Calculated properties

Within r2SCAN meta-GGA, LiMnPdAs [Cmme, No. 67] is found to have a volume of 14.4 Å³/atom. Within HSE06 hybrid DFT, Cs₄Sr(O₂)₃ [P6̄m2, No. 187] is found to have a calculated band gap of 1.98 eV. Na10O9 [I-4] was studied in the learned potential PET-MAD, at its own relaxed structure and not DFT's, where its volume in a learned potential, at its own relaxed structure equals 13.40 Å³ per atom, its formation energy in a learned potential, at its own relaxed structures equals -1.177 eV per atom and its energy above rivals in a learned potential, at its own relaxed structures equals 58 meV per atom. Experiment gives FeTiO3 (R3c) a density of 4.9 g/cm³ (wangdaodeite (LiNbO3 type)). Within r²SCAN+rVV10, FeTiO3 [R3c] is found to have a density of 4.93 g/cm³, an energy above competing phases of 40 meV/atom and a cohesive energy of 6.25 eV/atom. MoCoSi [Cmcm] was studied in r2SCAN meta-GGA, where its shear modulus equals 170 GPa and its Young's modulus equals 425 GPa. Within DFT (PBE), Li₃NiAs₂ [Pn3̄m, No. 224] is found to have a density of 3.95 g/cm³, an energy above competing phases of 213 meV/atom, a cohesive energy of 2.96 eV/atom and a states at Fermi level of 0.56 per eV per atom. Within r2SCAN meta-GGA, MgZrRu₂ [Fm3̄m, No. 225] is found to have a formation energy of -0.32 eV/atom. Within r2SCAN meta-GGA, ordered MnGe₀.₅Si₀.₅Te₃ [R3, No. 146] is found to have a density of 5.47 g/cm³, an energy above competing phases of 1 meV/atom, a cohesive energy of 3.15 eV/atom and a states at Fermi level of 0.43 per eV per atom. Within DFT (PBE), Y₂PtI₂ [P3̄m1, No. 164] is found to have a magnetic moment of 0.00 μB/atom. Li₃Co₂Ga₄ [P3̄m1, No. 164] was studied in r2SCAN meta-GGA, where its volume equals 12.7 Å³/atom. Within r²SCAN+U+rVV10, CoI₆ [I4₁/a, No. 88] is found to have a volume of 44.9 Å³/atom. Within r²SCAN+U, Ac2NiCrO6 [C2/m] is found to have a density of 8.95 g/cm³ and an energy above competing phases of -19 meV/atom. Be3B2O6 [R3] was studied in r2SCAN meta-GGA, where its magnetic moment equals 0.00 μB/atom. Within HSE06 hybrid DFT, NaAg₃O₂ [Ibam, No. 72] is found to have a calculated least direct gap of 1.79 eV. NiMnS₂ [P3m1, No. 156] was studied in HSE06 hybrid DFT, where its calculated band gap equals 2.36 eV. MnSb₄ [P2₁/c, No. 14] was studied in r²SCAN+rVV10, where its largest atomic moment equals 4.13 μB, its magnetisation equals 0.00 T, its size of the spin polarisation at Fermi level equals 0.0 % and its lead of parallel spins over the best other order equals -11 meV per magnetic atom. LiSi₂B [C222₁, No. 20] was studied in DFT (PBE), where its formation energy equals -0.08 eV/atom. Within r2SCAN meta-GGA, TlMn₃CrO₈ [R3̄m, No. 166] is found to have a magnetic moment of 0.00 μB/atom. Within DFT (PBE), LiTaIrIn [F4̄3m, No. 216] is found to have a calculated least direct gap of 1.39 eV. Within r²SCAN+D4, H₃Cl₃O₂ [Cm, No. 8] is found to have a formation energy of -0.56 eV/atom. BaHgSn [Pnma, No. 62] was studied in r2SCAN meta-GGA, where its magnetic moment equals 0.00 μB/atom. Cu₁₃Ti₅Se₁₆ [Fmm2, No. 42] was studied in r²SCAN+rVV10, where its volume equals 20.9 Å³/atom. LiMn₂P₂ [P4̄m2, No. 115] was studied in r2SCAN meta-GGA, where its formation energy equals -0.47 eV/atom. CrAlP2 [I-42d] was studied in r2SCAN meta-GGA, where its magnetic moment equals 0.75 μB/atom. Within r²SCAN+rVV10, Si₂B₃O₄S₃ [C2/m, No. 12] is found to have a formation energy of -1.75 eV/atom. Within r²SCAN+U, TiTaO₄ [I4₁md, No. 109] is found to have a largest atomic moment of 0.68 μB, a magnetisation of 0.00 T and a lead of parallel spins over the best other order of -2 meV per magnetic atom. Within DFT (PBE), Mg₇Bi [P6̄m2, No. 187] is found to have a formation energy of -0.04 eV/atom. Within r2SCAN meta-GGA, CaCuF4 [I4/mcm] is found to have a largest atomic moment of 0.77 μB, a magnetisation of 0.00 T and a lead of parallel spins over the best other order of -2 meV per magnetic atom. Experiment gives Ni(OH)2 (β, P-3m1) a density of 3850 kg/m³, or 3.85 g/cm³. Within r²SCAN+rVV10, Ni(OH)2 [Cm] is found to have a density of 4.20 g/cm³, an energy above competing phases of -9 meV/atom and a cohesive energy of 4.19 eV/atom. Within r2SCAN meta-GGA, YCuSi [P6₃/mmc, No. 194] is found to have a calculated band gap of 0.00 eV. BaGeTeO₆ [P312, No. 149] was studied in AFQMC on cohesion (against r²SCAN), where its correction by AFQMC to the cohesive energy equals -0.02 eV per atom. Within r2SCAN meta-GGA, Ca₂TiO₂S₂ [I4/mmm, No. 139] is found to have a volume of 16.0 Å³/atom.